Simulation summary

Task: estimate the DD-PBE0 + transition-state theory with r²SCAN prefactors result for interstitial H in amorphous In-Ga-Zn oxide (In:Ga:Zn = 10:1:1) (177-atom sample no. 2) (remark: a learned potential made the glass; the activation energy is too high, to judge by measurements).
Answer: log10 of the defect's diffusivity in cm²/s (charge +1, at 100 °C) -21.8, log10 of the defect's diffusivity in cm²/s (charge +1, at 200 °C) -17.1, log10 of the defect's diffusivity in cm²/s (charge +1, at 300 °C) -14.0 and log10 of the defect's diffusivity in cm²/s (charge +1, at 400 °C) -11.9

Q: What does RPBE give for the bcc W(110) / Pd3Si-terminated Fe2P-type Pd2Si(0001) junction (listed from the bottom up, matched at 21:4 surface cells, strained by up to 1.9%, each crystal's close-packed rows turned from the last one's by 14°) (remark: the same calculation in r2SCAN missed its lab check; an idealized interface)?
A: The work of adhesion (between the lower W and the upper Pd2Si) is 3.02 J/m².

Task: estimate the DFT-LDA result for wurtzite AlN doped with 4.17% Fe on the cation sites (stress-free, one quasi-random Al46Fe2N48 cell) (remark: the same calculation in r2SCAN+rVV10 missed its lab check).
Answer: electromechanical coupling kt² 7.4 %

Q: What does RPBE//r²SCAN+rVV10 give for the removal of one surface atom as Pt(g) on Br-adsorbed Pt(111) (θ = 1.2 Br/nm², initially adsorbate-free surface) (0.80 nm² cell) (remark: not checked against measurements; an upper bound; r2SCAN+rVV10's magnetism here may be an artefact)?
A: The removal energy (at the easiest site found, with any ligands taken from the surface) is 5.40 eV.